Computed values

vdW-DF-cx gives HfN₂Ti [P4/mmm, tetragonal] (biaxially strained by +3% in the (001) plane) a frequency of the lowest Γ-point optical mode (negative values denote imaginary frequencies) of 194.7 cm^-1.